Computed values

- hexagonal CaAgBi (P63mc): r2SCAN+rVV10 NN Ag–Bi separation 2.89 angstrom, NN Ca–Ag separation 3.13 angstrom
- Ca3Cu2O4Cl2 (I4/mmm): r2SCAN NN Cu–O separation 1.92 angstrom, NN Ca–O separation 2.46 angstrom, NN Cu–Cl separation 2.79 angstrom
- trigonal Ba2SrSi6O12N2 (P-3): r2SCAN NN Si–O separation 1.59 angstrom, NN Si–N separation 1.73 angstrom, NN Sr–O separation 2.60 angstrom, NN Ba–O separation 2.86 angstrom
- monoclinic pertechnetyl fluoride (P21/c): r2SCAN+rVV10 NN Tc–O separation 1.66 angstrom, NN Tc–F separation 2.02 angstrom
- rhombohedral AuIrSe2 (R-3m): r2SCAN NN Au–Se separation 2.42 angstrom, NN Ir–Se separation 2.49 angstrom
- beta-sodium borohydride (P42/nmc): r2SCAN NN B–H separation 1.22 angstrom, NN Na–H separation 2.42 angstrom
- cubic lanthanum trihydride: r2SCAN distance between nearest hydrogen atoms 2.41 angstrom, NN La–H separation 2.41 angstrom
- antiperovskite Mg3AsN (Pm-3m): r2SCAN NN Mg–N separation 2.10 angstrom, NN Mg–As separation 2.97 angstrom
- rhombohedral ScCrN2 (R-3m): r2SCAN NN Cr–N separation 2.11 angstrom, NN Sc–N separation 2.20 angstrom
- PbCuAsO4 (P-1): r2SCAN NN As–O separation 1.68 angstrom, NN Cu–O separation 1.84 angstrom, NN Pb–O separation 2.37 angstrom
- hexagonal Sc2AsTe (P63/mmc): r2SCAN NN Sc–As separation 2.71 angstrom, NN Sc–Te separation 2.98 angstrom
- tetragonal SrTe2 (I4/mcm): r2SCAN+rVV10 distance between nearest tellurium atoms 2.79 angstrom, NN Sr–Te separation 3.43 angstrom
- tetragonal Sc5Bi4Se (I4/mmm): r2SCAN+rVV10 NN Sc–Se separation 2.72 angstrom, NN Sc–Bi separation 2.91 angstrom
- rhombohedral Ba3YInS6 (R-3c): r2SCAN+rVV10 NN In–S separation 2.63 angstrom, NN Y–S separation 2.76 angstrom, NN Ba–S separation 3.16 angstrom
- HgZnTe2 (Pmn21): r2SCAN+rVV10 NN Zn–Te separation 2.62 angstrom, NN Hg–Te separation 2.81 angstrom
- monoclinic AgTeO3 (P21/m): r2SCAN NN Te–O separation 1.84 angstrom, NN Ag–O separation 2.24 angstrom